Simulation summary

## layered hexagonal AlN (constrained planar) with 25% of the cations replaced by B in complete columns along the c axis, stress-free, Al36B12N48 cell
GGA-PBEsol results
remark: not checked against measurements
a: 3.199 Å
lattice constant c: 4.093 Å

## wurtzite Al0.75Sc0.25N doped with 16.7% Ga on the cation sites, (0001) film at -1% biaxial strain, one quasi-random Al28Sc12Ga8N48 cell
r²SCAN results
remark: not checked against measurements
a: 3.199 Å
lattice constant c: 5.111 Å

## Cu4Y3Ge4 in Immm, orthorhombic, axes a < b < c
r²SCAN results
lattice constant a: 4.184 Å
cell length b: 6.627 Å
lattice parameter c: 13.878 Å

## polar orthorhombic (Pca21) Hf0.5Zr0.5O2 with Y on 6.25% of the cation sites, compensating vacancies on 1.56% of the O sites and uncompensated vacancies on 1.56% of the O sites, stress-free, one quasi-random Hf15Zr15Y2O62 cell
LDA results
remark: not checked against measurements
a: 5.209 Å
b-axis lattice constant: 5.012 Å
lattice constant c: 5.033 Å

## perovskite SrTiO3 with 1 Sr replaced by Ba in a supercell of 4 formula units, (001) film at +1% biaxial strain, space group Pmm2, pseudocubic axes a ≤ b
r2SCAN+rVV10 results
remark: not checked against measurements; for one orientation of the dopants
lattice constant a: 3.963 Å
b-axis length: 3.963 Å
lattice parameter c: 3.892 Å
formula-unit volume: 61.14 Å3
average bond angle at the anions bridging octahedra: 173.7 deg

## rutile-structured TiO2 with 1 dysprosium substituted for titanium and 1 interstitially incorporated hydrogen per 8 formula units, lowest arrangement found, stress-free, space group P1, the ideal rutile cell's axes a ≤ b
GGA-PBEsol results
remark: not checked against measurements
lattice constant a: 4.647 Å
b-axis length: 4.772 Å
lattice parameter c: 3.016 Å
formula-unit volume: 33.37 Å3
maximum deviation of the cell angles from 90°: 3.5 deg

## Pt4Na3Ge4 in I-43m, cubic
r²SCAN results
lattice constant a: 7.635 Å
experiment: a = 7.614 Å

## wurtzite Ga0.75Sc0.25N doped with 16.7% Y on the cation sites, stress-free, one quasi-random Ga28Sc12Y8N48 cell
LDA results
remark: not checked against measurements
a: 3.363 Å
lattice constant c: 5.132 Å